Calculated properties

formula & space group & case & theory & remark & result & expt. \\
\hline
CoLa$_{4}$Sn$_{8}$ & #25 & - & r²SCAN & - & site magnetic moment (max.) 1.35 μB; J$_{s}$ 0.00 T; modulus of the electron spin polarization P(E$_{F}$) 0.00 % & - \\
Ca$_{7}$PtSe$_{16}$Sn$_{4}$ & #2 & - & HSEsol & - & density 4.79 g/cm³; ΔE vs. competing phases 96 meV/atom & - \\
Ga$_{2}$O$_{6}$Sr$_{3}$ & #14 & - & HSE06 & - & computed E$_{g}$^dir 4.52 eV; density 4.38 g/cm³; ΔE vs. competing phases 45 meV/atom & - \\
BiCo$_{7}$Nb$_{8}$O$_{48}$Sr$_{16}$ & #2 & - & r2SCAN+U & - & site magnetic moment (max.) 3.02 μB; J$_{s}$ 0.02 T; FM stabilisation energy against the most favourable competing order -8 meV per magnetic atom & - \\
B$_{4}$Ce$_{2}$Ni$_{3}$Ru$_{3}$ & #10 & - & r²SCAN & - & density 9.12 g/cm³; ΔE vs. competing phases 7 meV/atom; atomisation energy per atom 6.01 eV atom⁻¹; Fermi-level density of states 0.45 per eV per atom & - \\
PtRbSi & #64 & - & r²SCAN & - & net magnetic moment μ 0.00 Bohr magnetons per atom & - \\
GaLiOSc$_{2}$ & #123 & neutral O-site vacancy, O-rich & r²SCAN & - & formation energy E$_{f}$ 7.02 eV & - \\
Hf$_{2}$NSnZr & #63 & - & r²SCAN & - & density 10.86 g/cm³; ΔE vs. competing phases 50 meV/atom; atomisation energy per atom 6.37 eV atom⁻¹; Fermi-level density of states 0.46 per eV per atom & - \\
orthorhombic SeSn & #62 & - & rev-vdW-DF2 & - & E$_{form}$ -0.47 eV atom⁻¹ & formation enthalpy = -88.7 kJ/mol, or -0.46 eV/atom (298.15 K) \\
KNa$_{2}$Sb & #225 & - & r2SCAN+rVV10 & - & net magnetic moment μ 0.00 Bohr magnetons per atom & - \\
ThSc2Fe9 & R-3m & (01-12) surface & r²SCAN & - & work function φ 3.82 eV & - \\
CaBe2Ge2-type Ni$_{2}$P$_{2}$Th & - & (100) slab, no spin & r²SCAN & - & surface energy per unit area 1.25 J/m2 & - \\
Ba$_{2}$S$_{6}$U & #137 & - & r²SCAN & the magnetic order is undecided & net magnetic moment μ 0.22 Bohr magnetons per atom & - \\
PbSb2O6-type CaO$_{6}$Sb$_{2}$ & - & (0001) slab & r2SCAN+rVV10 & may be polar & surface energy per unit area 2.37 J/m2 & - \\
BiBrMgS$_{2}$ & #12 & - & r²SCAN & - & modulus of rigidity (G) 26 GPa; modulus of elasticity in tension 63 GPa & - \\
AlHf6N3 & P21/m & (30-1) surface & r²SCAN & - & work function φ 4.01 eV & - \\
InSeY$_{2}$ & #63 & (101) slab & r2SCAN+rVV10 & - & surface energy per unit area 0.90 J/m2 & - \\
thortveitite (O$_{7}$Sc$_{2}$Si$_{2}$) & #12 & - & r2SCAN+U & - & E$_{form}$ -3.54 eV atom⁻¹ & - \\
Mn$_{2}$S$_{4}$Zn & #141 & - & HSE06 & - & E$_{form}$ -0.81 eV atom⁻¹ & - \\
As$_{7}$Bi$_{24}$PdS$_{48}$ & #1 & - & r2SCAN+rVV10 & the magnetic order is undecided & net magnetic moment μ 0.01 Bohr magnetons per atom & - \\
AlCu$_{2}$InS$_{3}$Se & #1 & (10-1) slab & r²SCAN & - & surface energy per unit area 0.51 J/m2 & - \\
InSe$_{3}$Si & #148 & - & r²SCAN & - & E$_{b}$ (hydrogenic donor) 21.2 meV; effective donor Bohr radius a$_{D}$ 30.3 Å; ε$_{static}$ (point-charge screening) 11.5 & - \\
Al$_{4}$CoFe$_{3}$ & #123 & - & r²SCAN & - & rms electron velocity at the Fermi level 3.96 10⁵ m/s; ħω_p,a 2.79 eV; plasma energy along the b direction 2.79 eV; c-axis plasma frequency 2.65 eV & - \\
Ga$_{3}$N$_{20}$O$_{56}$Ru & #5 & - & r2SCAN+rVV10 & - & E$_{form}$ -0.42 eV atom⁻¹ & - \\
Li4MnNb2WO12 & P1 & - & r²SCAN & - & density 5.33 g/cm³; ΔE vs. competing phases 45 meV/atom; atomisation energy per atom 5.73 eV atom⁻¹ & - \\
Cl$_{2}$O$_{8}$Pr$_{2}$Zr$_{3}$ & #60 & - & r²SCAN & - & E$_{form}$ -3.49 eV atom⁻¹ & - \\
GeMg$_{2}$N$_{4}$Si & #31 & - & HSE06 with spin-orbit coupling where it matters, over all directions & - & CBM effective mass 0.32 m0 & - \\
CaPtSi$_{2}$ & #63 & - & r²SCAN & - & E$_{surf}$ for the lowest-energy termination of the most easily formed face 1.03 J/m2 & - \\
LaAu & Cmcm & (111) surface & r²SCAN & - & surface energy per unit area 0.83 J/m2 & - \\
Ag2HgSiTe2Se2 & C2 & Ga on Si's site & a hydrogen-like model (on r2SCAN+rVV10's band mass) & a hydrogen-like estimate & E$_{A}$ − E$_{V}$ 0.03 eV; trap depth of the deepest defect level, relative to the nearest band edge 0.03 eV & - \\
Ca16CeZr15O48 & P-1 & - & r2SCAN0 & - & density 4.72 g/cm³; ΔE vs. competing phases 10 meV/atom & - \\
B$_{2}$Fe$_{5}$ & #65 & He at an interstitial site & r²SCAN & - & He–host binding energy for a single guest atom -4.54 eV; relaxation volume of one He interstitial 8.1 Å3; difference in total cell magnetic moment (with minus without one interstitial He atom) 1.05 μB & - \\